crystal, system, method, remark, result
the reaction cyclo[C(CH2CH3)(SiI2)CHCHCHCH]* → (EtCp)* + SiI2* on Co/Si-terminated CoSi2(110), -, RPBE//rev-vdW-DF2, -, activation energy (E_a) relative to the adsorbed reactant state 0.36 eV
the reaction Ru(acac)2(CO)2* → Ru(acac)(CO)2* + acac* on Ru(0001) precovered with 5.0 H per nm², "1.59 nm² cell, acac: acetylacetonate", optB88-vdW//rev-vdW-DF2, the same calculation in rev-vdW-DF2 missed its lab check on clean surfaces' barriers; the search may have missed a lower arrangement of the layer; DFT didn't follow the whole path, activation energy (E_a) relative to the adsorbed reactant state 0.66 eV; E_TS relative to the gas-phase reactant -1.98 eV
the reaction Al(CH3)2* → Al(CH3)* + CH3* on Al/Cu-terminated θ-CuAl2(101), -, RPBE//rev-vdW-DF2, -, activation energy (E_a) relative to the adsorbed reactant state 0.63 eV
bond scission of adsorbed CHCHCHCCHCH that gives CHCHCCHCHC* and H* on rhodium (100), -, RPBE//rev-vdW-DF2, -, activation energy (E_a) relative to the adsorbed reactant state 0.66 eV
reaction Hdmap* → dmap* + H* on Al-terminated NiAl(100), "Hdmap: 1-dimethylamino-2-propanol, dmap: 1-dimethylamino-2-propoxide", RPBE//rev-vdW-DF2, -, activation energy (E_a) relative to the adsorbed reactant state 0.23 eV; E_TS relative to the gas-phase reactant -0.11 eV
the reaction MoO2(acac)2* → MoO(acac)2* + O* on Mo(111), acac: acetylacetonate, r2SCAN+rVV10//rev-vdW-DF2, "the same calculation in rev-vdW-DF2 missed its lab check; only an estimate, as no saddle converged", activation energy (E_a) relative to the adsorbed reactant state 0.49 eV; E_TS relative to the gas-phase reactant -7.33 eV
reaction Ru(acac)2(CO)2* → Ru(acac)2(CO)* + CO* on Al-terminated RuAl(100), acac: acetylacetonate, r2SCAN+rVV10//rev-vdW-DF2, "the same calculation in rev-vdW-DF2 missed its lab check; the barrier may be far too high, as the path may not begin at the reactant's lowest pose", activation energy (E_a) relative to the adsorbed reactant state 2.46 eV
the reaction NiCl2* → NiCl* + Cl* on Ni-terminated δ-Ni2Si(100) (axes b < a < c) precovered with 3.8 N(CH3)2 per nm², 1.05 nm² cell, RPBE//rev-vdW-DF2, "the surface itself rearranges; the layer rearranges into a higher form than its reference, and a lower one may exist", "activation energy (E_a) relative to the adsorbed reactant state 0.03 eV; E_TS relative to the gas-phase reactant -1.07 eV; coverage-induced shift of the transition-state energy from its clean-surface value, both relative to the gas phase 1.45 eV"
the reaction H2* → 2 H* on Ir(211) precovered with 2.2 acac per nm², "1.82 nm² cell, acac: acetylacetonate", r2SCAN+rVV10//rev-vdW-DF2, the same calculation in rev-vdW-DF2 missed its lab check on clean surfaces' barriers; it may split as it lands; the saddle is mainly another motion than the bond's breaking, activation energy (E_a) relative to the adsorbed reactant state 0.11 eV
reaction Al(N(CH3)2)2(hfac)* → Al(N(CH3)2)(hfac)* + N(CH3)2* on Al/Cu-terminated η2-CuAl(001) (axes b < c < a), hfac: hexafluoroacetylacetonate, optB88-vdW//rev-vdW-DF2, the same calculation in rev-vdW-DF2 missed its lab check, activation energy (E_a) relative to the adsorbed reactant state 0.60 eV; E_TS relative to the gas-phase reactant -3.51 eV